Within HSE06, Sr2H2Te [P-3m1] is found to have a computed E_g^dir of 2.90 eV, a theoretical density of 3.99 g/cm3 and an energy above the convex hull of competing phases of 71 meV atom⁻¹.

Within r²SCAN, WRu7 [P-6m2] is found to have an elastic shear modulus of 199 GPa and a Young's modulus of 498 GPa.

Within HSE06, Ga4GeSb2Te [I-4] is found to have a computed E_gap of 0.99 eV.

a (-111)-oriented YAg8Ga7O16 surface [P1] was studied in r²SCAN (remark: may be polar), where its surface energy equals 0.85 J/m².

Within r2SCAN+rVV10, Sc4SnS2 [Cmcm] is found to have an atomic volume of 20.3 Å³/atom.

a (230)-oriented ZnIn2GeN4 surface [Pmn2_1] was studied in r2SCAN+rVV10, where its surface energy equals 1.76 J/m².

Molybdenum incorporated on the tantalum sublattice in Li2TaNbO6 [R3] was studied in the study of a defect in DD-RSH-CAM (with r2SCAN's lattice and size correction), where its DD-RSH-CAM donor transition level below the conduction band minimum equals 2.33 eV, its defect acceptor ionization energy E_A − E_V from DD-RSH-CAM equals 4.19 eV and its DD-RSH-CAM energy separation between the deepest defect level and the nearer of the VBM and CBM equals 2.33 eV.

CaTiAs2 [R-3m] was studied in r²SCAN, where its net magnetization equals 0.00 μB per atom.

Ta2NbAlB8 [P6/mmm] was studied in r²SCAN, where its computed E_gap equals 0.00 eV.

a (001)-oriented HfMoTc surface [Cmcm] was studied in r²SCAN, where its work function φ equals 4.40 eV.

Ag24Mg7VF48 [P-1] was studied in r²SCAN, where its bulk modulus B_0 equals 68 GPa.

Within r2SCAN, against HSE06's band edges, O vacancy in Sc3RhO6 [R-3] is found to have an O vacancy donor level below the CBM of 2.49 eV and a deepest defect energy level (above the VBM or below the CBM, whichever is closer) of 1.37 eV.

GdFeSi [P4/nmm] was studied in r²SCAN, where its largest atomic magnetic moment equals 7.27 μ_B, its J_s equals 1.14 T, its unsigned degree of spin polarisation at E_F equals 0.00 % and its E(lowest non-FM order) − E(FM) equals -19 meV per magnetic atom. In the lab, GdFeSi (P4/nmm) shows a saturation moment per atom of 2.37 μB (PbFCl type).

Within r2SCAN+U, MgMnTe2 [P-4m2] is found to have an atomic volume of 33.3 Å³/atom.

Within G0W0 with spin-orbit coupling, KGaGeS4 [P2_1] is found to have a computed E_gap of 4.54 eV.

Within HSE06, Ca2MgAsN [P21/m] is found to have a computed E_gap of 1.78 eV.

Within r²SCAN, Li3Pt3As2 [Cmcm] is found to have a theoretical density of 10.30 g/cm3, an energy above the convex hull of competing phases of 58 meV atom⁻¹, an atomisation energy per atom of 4.07 eV atom⁻¹ and a total DOS at the Fermi energy of 0.23 per eV per atom.

Tb2TeS2 [Immm] was studied in HSE06 (remark: 4f levels left out), where its computed E_g^dir equals 2.87 eV and its bandgap calculated with spin–orbit coupling (SOC) equals 2.38 eV.

Within r²SCAN, a (105)-oriented Zr2TiN surface [Immm] is found to have a work function φ of 3.18 eV.

Within r²SCAN, Ti8N5 [R-3m] is found to have an elastic shear modulus of 99 GPa and a Young's modulus of 258 GPa.

HfZr5N6 [C2/m] was studied in the RPA on the rivals' mixture (on r2SCAN's orbitals), where its RPA energy with respect to decomposition products equals 28 meV atom⁻¹.

Within r²SCAN, Li3SrMnN3 [R-3] is found to have an E_f of -0.76 eV atom⁻¹.

a (01-18)-oriented Sc3SbTe2 surface [R-3m] was studied in PBEsol, where its surface energy equals 0.78 J/m².

Ti3AuO [Pm-3m] was studied in PBEsol, where its theoretical density equals 8.72 g/cm3, its energy above the convex hull of competing phases equals -41 meV atom⁻¹ and its total DOS at the Fermi energy equals 0.97 per eV per atom.

SnW7Si16O48 [C2] was studied in r2SCAN+U, where its E_f equals -2.66 eV atom⁻¹.

NaGe2N3 [Cmc2_1] was studied in HSE06, where its E_f equals -0.24 eV atom⁻¹.

a (10-2)-oriented La2Pt4B surface [P2_1/m] was studied in r²SCAN, where its surface energy equals 1.04 J/m².

Within r²SCAN, a (10-10)-oriented Ti3C2P surface [P6_3/mmc] is found to have a work function φ of 4.47 eV.

Within r²SCAN, the zinc interstitial in WCo7 [P-6m2] (remark: with one Co atom pushed out of its site, with the framework broken) is found to have an E_b of one added Zn atom of -2.94 eV.

Within r²SCAN, the phosphorus interstitial in AlRuO4 [P2_1/c] (remark: may include the filling of a band, with the framework broken) is found to have an E_b of one added P atom of 4.77 eV.

CdZnSi2As4 [I-4] was studied in r2SCAN+rVV10, where its theoretical density equals 4.93 g/cm3, its energy above the convex hull of competing phases equals 11 meV atom⁻¹ and its atomisation energy per atom equals 3.33 eV atom⁻¹.

The (101) surface of W2B [I4/mcm] was studied in RPBE, where its work function φ equals 4.23 eV.